Task: estimate the vdW-DF3-opt1 result for Sr2Zn3O5 (space group Immm).
Answer: calculated minimum direct band gap 1.295 eV

Task: estimate the r2SCAN result for Nb4WSi3 (space group I4/mcm).
Answer: E_f -0.64 eV/atom